1. CuYCaS<sub>3</sub> (No. 63), electrons as charge carriers: HSE06 with spin–orbit coupling thermopower at 900 K for a doping level of 1e+18 cm⁻³ -600 uV/K, thermopower at 900 K for a doping level of 1e+19 cm⁻³ -402 uV/K, thermopower at 900 K for a doping level of 1e+20 cm⁻³ -212 uV/K, thermopower at 900 K for a doping level of 1e+21 cm⁻³ -69 uV/K
2. AuCoS<sub>2</sub> (No. 166), mobile holes (h⁺): HSE06 with spin–orbit coupling thermopower at 900 K for a doping level of 1e+18 cm⁻³ 596 uV/K, thermopower at 900 K for a doping level of 1e+19 cm⁻³ 416 uV/K, thermopower at 900 K for a doping level of 1e+20 cm⁻³ 234 uV/K, thermopower at 900 K for a doping level of 1e+21 cm⁻³ 103 uV/K
3. double perovskite InBa<sub>2</sub>SbO<sub>6</sub>, mobile holes (h⁺): r2SCAN with spin–orbit coupling thermopower at 900 K for a doping level of 1e+18 cm⁻³ 842 uV/K, thermopower at 900 K for a doping level of 1e+19 cm⁻³ 644 uV/K, thermopower at 900 K for a doping level of 1e+20 cm⁻³ 445 uV/K, thermopower at 900 K for a doping level of 1e+21 cm⁻³ 247 uV/K
4. AgAsO<sub>3</sub> (No. 12), electrons as charge carriers: r2SCAN with spin–orbit coupling (remark: The undoped crystal's own electrons and holes change the coefficient by 10 μV/K or more up to 10¹⁸ per cm³ at 900 K, and the second set's often at heavier doping and lower temperature too. Those values hang on the gap, and on giving electrons and holes the same relaxation time. r2SCAN usually makes a gap too narrow. HSE06 gives these bands a gap of 1.97 eV) thermopower at 900 K for a doping level of 1e+18 cm⁻³ -411 uV/K, thermopower at 900 K for a doping level of 1e+19 cm⁻³ -286 uV/K, thermopower at 900 K for a doping level of 1e+20 cm⁻³ -119 uV/K